First-principles data

MgHg7S4Se4 in P3m1; r2SCAN (remark: doubtful); energy of formation -0.37 eV/atom
Sc5PdGa4 in P4/mmm; HSE06; energy of formation -0.73 eV/atom
cubic boron arsenide; PET-MAD-S 1.6 (machine-learned potential); energy of formation -0.10 eV/atom
LaZrN2 in R-3m; SG4; energy of formation -1.65 eV/atom
WSnS2Se2 in P-3m1; vdW-DF-cx (remark: doubtful: it includes the strain energy of another functional's geometry); energy of formation -0.34 eV/atom
PbZn5Se4Te2 in P3m1; SG4; energy of formation -0.43 eV/atom
Re2Pt2Se5Te3 in P3m1; LDA (remark: doubtful: it includes the strain energy of another functional's geometry); energy of formation -0.03 eV/atom
WCr4 in I4/m; MACE-MPA-0 (machine-learned potential); energy of formation 0.07 eV/atom